Simulation summary

compound, space group, case, theory, remark, result
H3O⁺-mediated Si–N hydrolysis in the SiN_x cluster model SiF3-NHSiH3 in aqueous acid, -, "explicit solvation by 6 further H2O, 1 mol dm⁻³ etchant, by an associative mechanism", ωB97M-V/SMD//B3LYP-D4, this method missed its lab check; ωB97M-V's Si-N barriers are far below those from measured etch rates, "ΔG‡(25 °C, largest rise from reactants or any earlier minimum) 35.5 kJ/mol; common logarithm of the transition-state theory (TST) rate per bond per second in 1 molar etchant at 25 °C 6.6; common logarithm of the per-bond second-order rate constant k2 in L mol⁻¹ s⁻¹ (Eyring theory, 25 °C, infinite dilution) 6.6"
"(OH + H)/Si(100)-(2×1) (one pair per dimer, all OH on one side of the row)", -, "C atom (in a molecule with no bond to the surface; bonded to 2 N) of intact adsorbed 1,3-dimethylimidazol-2-ylidene, at a coverage of 0.85/nm²", r2SCAN ΔSCF on r2SCAN+rVV10 geometries, "not checked against measurements; the surface is metastable, as it has a lower form; at best metastable, as a reacted form is lower", initial-state part of the C 1s shift (relative to C bonded to 2 N in gaseous IMe) 1.68 eV
germanium, Fd-3m, "Ge_i at the core of the undissociated screw dislocation, Burgers vector 1/2⟨110⟩, line along ⟨110⟩, core structure: glide set, reconstructed with a double period, one defect per 16.1 Å of line", r2SCAN, -, "lowest-energy site to core center distance (q = 0) 0.8 Å; Voronoi excess volume, before segregation, of its most favourable core site at charge 0 4.4 %"
a-InGaZnO (In:Ga:Zn = 10:1:1), -, "In atom (bonded to 5 O; 3.96 Å from the defect) at an O vacancy (charge 0; the missing O was bonded to 3 In and 1 Zn; nearest metals In at 2.1 Å, In at 2.1 Å, Zn at 2.6 Å, In at 2.9 Å and Zn at 3.7 Å)", LAK on r2SCAN geometries, "such values missed their lab check, which had only other elements; a learned potential made the glass", ¹¹⁵In nuclear quadrupole coupling constant (C_Q) 195 MHz
aniline adsorbed on α-cristobalite SiO2(101) with 4.9 NH2 per nm², -, "undissociated, 0.61 molecules/nm²", ωB97M-V//r2SCAN+rVV10, "not checked against measurements; the surface is metastable, as it has a lower form", E_ads (negative for stable adsorption) -0.75 eV
β-ZrF4(100) with one added ZrF4 unit, -, "reaction ZrI2* + F* + SiI4(g) → ZrI3* + SiFI3(g) at the added Zr atom (originally bonded to 6 F), 1.54 nm² supercell", RPBE//r2SCAN+rVV10, not checked against measurements, reaction energy of ligand uptake 0.07 eV
wurtzite gallium(III) nitride, -, "(Si_Ga–Mn_Ga) defect complex, charge 0, spin 5/2, about Cs symmetry, nucleus: Mn with 4 N at 2.07 to 2.13 Å, part of the defect and with the most spin", r2SCAN on HSE06 geometries, "transition-metal guests' couplings missed their lab check; the orbital term is left out, and may be large", isotropic ⁵⁵Mn HFC a_iso -74.4 MHz; uniaxial hyperfine parameter b of manganese-55 (defined by A∥ = a + 2b) -1.04 MHz
"Sb_4/(2×1)-O/W(110) (θ_O = 0.5 ML, O at 3-fold hollow sites)", -, "most favorable adsorption geometry found, cluster unreacted with the surface", RPBE, "the same calculation in r2SCAN+rVV10 missed its lab check; a larger cell may hold a lower, longer shape; the flat form isn't level", "average adatom–adatom binding energy per atom of the cluster, isolated-adatom reference (positive = attractive) -0.31 eV; adatom detachment energy (one atom, final state an isolated adatom) -1.08 eV; average binding energy per atom of the supported cluster, free-atom reference (positive = bound) 2.35 eV; energy required to break up into separate 2- and 2-atom clusters on the surface -1.06 eV"